Simulation summary

crystal	symmetry	system	theory	remark	result
AlBeYO4	Pnma	Cu interstitial defect (Cu_i)	r2SCAN, against HSE06's band edges	-	donor ionization energy 1.39 eV; defect acceptor level above the valence band edge 5.22 eV; ionization energy of the deepest defect level, measured from the nearer band edge 2.03 eV
Zn3BeTe4	I-42m	interstitial H	r2SCAN+rVV10, against HSE06's band edges	-	donor ionization energy 1.90 eV; defect acceptor level above the valence band edge 0.89 eV; ionization energy of the deepest defect level, measured from the nearer band edge 0.89 eV; E_f(H_i⁺, EF = E_VBM) 1.31 eV
Ga5Bi3O12	Ia-3d	K interstitial defect (K_i)	r2SCAN, against HSE06's band edges	-	donor ionization energy 0.96 eV; ionization energy of the deepest defect level, measured from the nearer band edge 0.96 eV; defect acceptor level above the valence band edge 3.45 eV
AlLiSi2As4	I-4	Mg-for-Li substitution (Mg_Li)	a hydrogen-like model (on r2SCAN's band mass)	a hydrogen-like estimate	donor ionization energy 0.04 eV; ionization energy of the deepest defect level, measured from the nearer band edge 0.04 eV
ordered Ga0.5Al0.5N	P3m1	F-for-N substitution (F_N)	r2SCAN, against HSE06's band edges	-	donor ionization energy 1.44 eV; deepest-level depth for F 1.44 eV
Au3LaO6	P21/m	N-for-O substitution (N_O)	r2SCAN, against HSE06's band edges	-	donor ionization energy 1.80 eV; defect acceptor level above the valence band edge 2.37 eV; ionization energy of the deepest defect level, measured from the nearer band edge 1.32 eV; acceptor-related emission peak energy 2.01 eV; classical barrier for nonradiative carrier capture 2.88 eV
VBaKO4	Pnma	Ba-on-K antisite defect (Ba_K)	r2SCAN, against HSE06's band edges	-	donor ionization energy 1.41 eV; ionization energy of the deepest defect level, measured from the nearer band edge 1.41 eV
GaMgSrLiSe4	I-4	As-for-Se substitution (As_Se)	r2SCAN, against HSE06's band edges	-	donor ionization energy 2.58 eV; defect acceptor level above the valence band edge 1.37 eV; ionization energy of the deepest defect level, measured from the nearer band edge 1.37 eV; acceptor-related emission peak energy 1.48 eV; classical barrier for nonradiative carrier capture 0.96 eV
MgWO4 (magnesium wolframate)	C2/m	Cl interstitial defect (Cl_i)	r2SCAN, against HSE06's band edges	-	donor ionization energy 4.07 eV; defect acceptor level above the valence band edge 1.80 eV; ionization energy of the deepest defect level, measured from the nearer band edge 1.80 eV
SiSe2 (silicon(IV) selenide)	I-42d	As-for-Se substitution (As_Se)	r2SCAN+rVV10, against HSE06's band edges	-	donor ionization energy 3.01 eV; acceptor transition level of the dopant relative to the valence-band maximum 1.56 eV; ionization energy of the deepest defect level, measured from the nearer band edge 1.56 eV
Ga3Cu4BTe8	C2	H interstitial defect (H_i)	r2SCAN+rVV10, against HSE06's band edges	-	donor ionization energy 1.00 eV; defect acceptor level above the valence band edge 0.51 eV; ionization energy of the deepest defect level, measured from the nearer band edge 0.51 eV; E_f(H_i⁺, EF = E_VBM) 1.49 eV
chalcopyrite zinc germanium dinitride	-	Te-for-N substitution (Te_N)	a hydrogen-like model (on r2SCAN's band mass)	a hydrogen-like estimate	donor ionization energy 0.03 eV; ionization energy of the deepest defect level, measured from the nearer band edge 0.03 eV